Calculated properties

| formula | symmetry | system | theory | remark | result |
|---|---|---|---|---|---|
| Cd2ZnN2 | I4/mmm | - | GGA-PBE | - | average DOS within approximately ±0.2 eV of the Fermi level 0.094 states/eV per atom |
| barium tungsten antimonide BaWSb2 | I4/mmm | - | RPBE | - | average DOS within approximately ±0.2 eV of the Fermi level 0.465 states/eV per atom |
| hafnium cobalt iridium silicide HfCoIr2Si4 | Pm | - | GGA-PBE | - | average DOS within approximately ±0.2 eV of the Fermi level 0.365 states/eV per atom |
| Be3Bi2InP | P-6m2 | - | revPBE | - | average DOS within approximately ±0.2 eV of the Fermi level 0.362 states/eV per atom |
| Fe5W3 intermetallic | Im-3m | fixed Mo5W3 cell | WC | - | average DOS within approximately ±0.2 eV of the Fermi level 0.997 states/eV per atom; spin polarization near the Fermi level 33.33 %; largest on-site spin moment 2.831 μ_B |
| CoNiGeSi | P21/m | +1.5% uniaxial strain along [001] | GGA-PBE | - | average DOS within approximately ±0.2 eV of the Fermi level 0.420 states/eV per atom |
| cubic CaO3V | Pm-3m | at p = 6 GPa | PBE+U | - | average DOS within approximately ±0.2 eV of the Fermi level 0.259 states/eV per atom; spin polarization near the Fermi level 100 % |
| MoCu3 intermetallic | P-6m2 | - | r²SCAN | - | average DOS within approximately ±0.2 eV of the Fermi level 0.610 states/eV per atom; mean Fermi velocity ⟨vF⟩ 5.326 10⁵ m/s |
| Sr5Hg4Al | P4/mmm | - | r²SCAN | - | average DOS within approximately ±0.2 eV of the Fermi level 0.591 states/eV per atom |
| Al2CGeMg | P3m1 | - | SCAN | - | average DOS within approximately ±0.2 eV of the Fermi level 0.134 states/eV per atom |
| AlB3N3P | P3m1 | at p = 1.5 GPa | GGA-PBE | - | average DOS within approximately ±0.2 eV of the Fermi level 0.089 states/eV per atom |
| CaMnPb | P4/nmm | - | GGA-PBEsol | not the ground state | average DOS within approximately ±0.2 eV of the Fermi level 0.840 states/eV per atom; spin polarization near the Fermi level -33.88 %; largest on-site spin moment 3.620 μ_B |
| AlAg intermetallic | C2/m | -1% (100) biaxial strain | PBE+D4 | - | average DOS within approximately ±0.2 eV of the Fermi level 0.357 states/eV per atom; mean Fermi velocity ⟨vF⟩ 9.290 10⁵ m/s; energy difference ΔE with respect to the unstrained lattice 1.094 meV atom⁻¹; direction-averaged in-plane stress σip (positive for tension) -1.039 GPa |
| NiGe | P213 | - | revTPSS | - | average DOS within approximately ±0.2 eV of the Fermi level 0.381 states/eV per atom |
| HfTi3N4 | Cmmm | +2% biaxial strain in the (001) plane, other dimensions held | GGA-PBEsol | - | average DOS within approximately ±0.2 eV of the Fermi level 0.446 states/eV per atom; energy difference ΔE with respect to the unstrained lattice 16.01 meV atom⁻¹; direction-averaged in-plane stress σip (positive for tension) 12.64 GPa |
| cadmium zinc oxide CdZnO2 | P4/mmm | - | LDA | - | average DOS within approximately ±0.2 eV of the Fermi level 0.082 states/eV per atom |